With DFT (r2SCAN), we obtain for Pt2Zr4O (I4/mmm) a nearest-neighbour Zr–O distance of 2.16 Å and a nearest-neighbour Zr–Pt distance of 2.53 Å.
Calculations on NaVH2P2O8 (C2/c) with r2SCAN+U yield a nearest-neighbour H–O distance of 0.99 Å, a nearest-neighbour P–O distance of 1.52 Å, a nearest-neighbour V–O distance of 1.96 Å and a nearest-neighbour Na–O distance of 2.38 Å.
With r2SCAN+rVV10, we obtain for Bi2Pd4Ba3 (C2/m) a dNN(Pd–Pd) of 2.75 Å, a nearest-neighbour Pd–Bi distance of 2.79 Å and a nearest-neighbour Ba–Pd distance of 3.07 Å.
With DFT (r2SCAN), we obtain for SrAu2ZnSn (I-4m2) a nearest-neighbour Au–Sn distance of 2.72 Å, a nearest-neighbour Au–Zn distance of 2.72 Å and a nearest-neighbour Sr–Au distance of 3.42 Å.
With r2SCAN+rVV10, we obtain for Pb5Li2Cl12 (C2/m) a nearest-neighbour Li–Cl distance of 2.41 Å and a nearest-neighbour Pb–Cl distance of 2.79 Å.
With r2SCAN+rVV10, we obtain for C6H16Cl4N4Pt (P21/c) a nearest-neighbour N–H distance of 1.01 Å, a nearest-neighbour H–C distance of 1.09 Å, a nearest-neighbour N–C distance of 1.31 Å, a nearest-neighbour N–Pt distance of 2.03 Å and a nearest-neighbour Pt–Cl distance of 2.33 Å.
With DFT (r2SCAN), we obtain for AlIn2Mg6 (P-62m) a nearest-neighbour Mg–Al distance of 2.88 Å and a nearest-neighbour Mg–In distance of 2.97 Å.
With DFT (r2SCAN), we obtain for Ta3Nb8 (C2/m) a dNN(Nb–Nb) of 2.80 Å and a nearest-neighbour Ta–Nb distance of 2.83 Å.
Calculations on TaAmBa2O6 (C2/m) with DFT (r2SCAN) yield a nearest-neighbour Ta–O distance of 2.00 Å, a nearest-neighbour Am–O distance of 2.31 Å and a nearest-neighbour Ba–O distance of 2.71 Å.
With DFT (r2SCAN), we obtain for Ca3Ge(SO4)2(OH)6·3H2O (P63/mmc) a nearest-neighbour H–O distance of 0.97 Å, a nearest-neighbour S–O distance of 1.47 Å, a nearest-neighbour Ge–O distance of 1.90 Å and a nearest-neighbour Ca–O distance of 2.34 Å.
Calculations on LaCrO4F (C2/m) with DFT (r2SCAN) yield a nearest-neighbour Cr–O distance of 1.61 Å and a nearest-neighbour La–F distance of 2.33 Å.
With DFT (r2SCAN), we obtain for Tl3HSe2O8 (Cm) a nearest-neighbour H–O distance of 1.03 Å, a nearest-neighbour Se–O distance of 1.62 Å and a nearest-neighbour Tl–O distance of 2.79 Å.
With r2SCAN+U, we obtain for CuPbO2Cl (Cmcm) a nearest-neighbour Cu–O distance of 1.83 Å, a nearest-neighbour Pb–O distance of 2.54 Å and a nearest-neighbour Pb–Cl distance of 3.05 Å.
Calculations on UBaTlS4 (I4mm) with r2SCAN+rVV10 yield a nearest-neighbour U–S distance of 2.52 Å, a nearest-neighbour Tl–S distance of 3.00 Å and a nearest-neighbour Ba–S distance of 3.07 Å.
With DFT (r2SCAN), we obtain for Mg2Ag8Sb (C2/m) a dNN(Ag–Ag) of 2.83 Å, a nearest-neighbour Mg–Ag distance of 2.83 Å and a nearest-neighbour Ag–Sb distance of 2.96 Å.
With r2SCAN+rVV10, we obtain for Rb3Ce2HgS6 (C2/m) a nearest-neighbour Hg–S distance of 2.49 Å, a nearest-neighbour Ce–S distance of 2.73 Å and a nearest-neighbour Rb–S distance of 3.24 Å.
With r2SCAN+U, we obtain for Mn5Li4O10 (P-1) a nearest-neighbour Mn–O distance of 1.88 Å and a nearest-neighbour Li–O distance of 2.03 Å.
With DFT (r2SCAN), we obtain for RhAu5 (Amm2) a nearest-neighbour Rh–Au distance of 2.80 Å and a dNN(Au–Au) of 2.82 Å.
With DFT (r2SCAN), we obtain for Tm2Ni21B6 (Fm-3m) a nearest-neighbour Ni–B distance of 2.08 Å, a dNN(Ni–Ni) of 2.38 Å and a nearest-neighbour Tm–Ni distance of 2.51 Å.
Calculations on Nb4ScC4 (I4/m) with DFT (r2SCAN) yield a nearest-neighbour Nb–C distance of 2.09 Å and a nearest-neighbour Sc–C distance of 2.29 Å.
Calculations on LaZr2Cu (P4mm) with DFT (r2SCAN) yield a nearest-neighbour Zr–Cu distance of 2.77 Å, a dNN(Zr–Zr) of 3.12 Å and a nearest-neighbour La–Cu distance of 3.22 Å.
With DFT (r2SCAN), we obtain for Ga11PdLa (C2/m) a dNN(Ga–Ga) of 2.59 Å, a nearest-neighbour Pd–Ga distance of 2.59 Å and a nearest-neighbour La–Ga distance of 3.33 Å.
With DFT (r2SCAN), we obtain for Ir2YLaGe4 (Immm) a nearest-neighbour Ir–Ge distance of 2.47 Å, a nearest-neighbour Y–Ge distance of 2.97 Å and a nearest-neighbour La–Ir distance of 3.25 Å.
With DFT (r2SCAN), we obtain for SnPd2Mg3 (P4/mmm) a nearest-neighbour Mg–Pd distance of 2.72 Å and a dNN(Sn–Sn) of 3.11 Å.